Computed values

monoclinic ZrO2(-111) hydroxylated to 4.5 bridged OH groups/nm², surface Zr atom (bonded to 6 O, and to As of the adsorbate; 1.6 Å below the adsorbate-free surface's top heavy atom) beside intact adsorbed AsH3, coverage 0.75 × 10¹⁴ cm⁻²
functional: HSE06 ΔSCF on r2SCAN+rVV10 geometries
remark: its lab check passed, but had no case like this; its calibration, in a metal, may not carry over; less sure for a transition metal in a compound
core-level Zr 3d5/2 binding energy (from the vacuum level of the adsorbate-free surface, calibrated to one measured line): 185.84 eV